compound; space group; system; functional; remark; result
Mo3Mg; Pm-3n, no. 223; on the lattice of Mo3Zn; HSE; -; calculated band gap 0.0 eV
CdCu4O5; I4/mmm, no. 139; -; SevenNet-0 (machine-learned potential); without LO-TO splitting; maximum zone-center phonon frequency (no LO-TO splitting) 507 1/cm
ZnGaNO; Pca21, no. 29; -; PBE0; -; "refractive index at 589 nm 2.056; refractive index at 193 nm 2.237; Im(ñ) at 193 nm 0.353"
Mg2PdAu3Zn10; Cm, no. 8; -; GGA-PBEsol; -; near-Fermi-level density of states (DOS, window half-width ≈ 0.4 eV) 0.279 states/eV per atom